When Al-Si-La-O-N glass (cation ratio Al:Si:La = 55:36:9, N/(N+O) = 0.38) is calculated with DFT-r2SCAN (remark: a learned potential made the glass), the calculated gap with tail states is 3.04 eV. When amorphous Si68B21Sr11 oxide is calculated with DFT-r2SCAN (remark: a learned potential made the glass), the static relative permittivity ε_r is 5.02. When Sb–Te–Se glass (36 at.% Sb, 42 at.% Te and 22 at.% Se) is calculated with r²SCAN with HSE06's shift (remark: a learned potential made the glass), the refractive index at 1550 nm is 4.487. When Hf0.52Ta0.3Si0.18Ox glass is calculated with r²SCAN+rVV10 (remark: a learned potential made the glass), the density ρ is 7.445 g/cm^3, the Young's modulus is 107 GPa, the mean cationic coordination number ⟨CN⟩ is 5.58, the mean bond length ⟨d⟩ is 1.998 angstrom and the formation energy per atom (E_form) is -3.34 eV/atom. When Sn–Ge–Si–Te glass (13 at.% Sn, 13 at.% Ge, 11 at.% Si and 63 at.% Te) is calculated with r²SCAN+rVV10 (remark: a learned potential made the glass), the density ρ is 5.269 g/cm^3, the Young's modulus is 20.7 GPa, the average coordination number Z is 2.81, the mean bond length ⟨d⟩ is 2.743 angstrom and the formation energy per atom (E_form) is -0.0197 eV/atom. We ran DFT-r2SCAN on Zr0.36Ti0.27Hf0.22Y0.15Ox glass (remark: a learned potential made the glass) and found that its static relative permittivity ε_r is 22.5. We ran r²SCAN with HSE06's shift on La0.5Te0.5Ox glass (remark: a learned potential made the glass) and found that its calculated optical gap E_opt from Tauc extrapolation is 3.78 eV and its refractive index at 633 nm is 2.029. When Ge–Te–Se glass (16 at.% Ge, 52 at.% Te and 32 at.% Se) is calculated with r²SCAN with HSE06's shift (remark: a learned potential made the glass; this method failed a lab check: Tauc gap, between like materials), the calculated optical gap E_opt from Tauc extrapolation is 0.715 eV. We ran r²SCAN with HSE06's shift on Si–Te glass (22 at.% Si and 78 at.% Te) (remark: a learned potential made the glass; this method failed a lab check: Tauc gap, between like materials) and found that its calculated optical gap E_opt from Tauc extrapolation is 0.941 eV. We ran r²SCAN with HSE06's shift on Y0.53Ta0.27Hf0.14Sr0.06Ox glass (remark: a learned potential made the glass) and found that its calculated optical gap E_opt from Tauc extrapolation is 5.10 eV and its refractive index at 633 nm is 2.030. We ran DFT-r2SCAN on Zr0.29Pb0.21La0.19Te0.31Ox glass (remark: a learned potential made the glass) and found that its static relative permittivity ε_r is 18.1. We ran r²SCAN with HSE06's shift on amorphous Si70K30 oxide (remark: a learned potential made the glass) and found that its calculated optical gap E_opt from Tauc extrapolation is 6.16 eV and its refractive index at 633 nm is 1.468. We ran DFT-r2SCAN on Al0.46Hf0.21Lu0.18Zr0.15Ox glass (remark: a learned potential made the glass) and found that its static relative permittivity ε_r is 13.5. We ran r²SCAN with HSE06's shift on Zr0.33Ta0.31Ti0.31Ge0.05Ox glass (remark: a learned potential made the glass) and found that its calculated optical gap E_opt from Tauc extrapolation is 4.39 eV and its refractive index at 633 nm is 2.194. When In0.44Zn0.31Sn0.13Ga0.12Ox glass is calculated with r²SCAN+rVV10 (remark: a learned potential made the glass), the density ρ is 6.422 g/cm^3, the Young's modulus is 114 GPa, the mean cationic coordination number ⟨CN⟩ is 5.14, the mean bond length ⟨d⟩ is 2.077 angstrom and the formation energy per atom (E_form) is -1.75 eV/atom. When tin indium zinc oxide glass (Sn0.52In0.38Zn0.1O1.71) is calculated with r²SCAN+rVV10 (remark: a learned potential made the glass), the density ρ is 6.640 g/cm^3, the Young's modulus is 115 GPa, the mean cationic coordination number ⟨CN⟩ is 5.70, the mean bond length ⟨d⟩ is 2.102 angstrom and the formation energy per atom (E_form) is -1.74 eV/atom.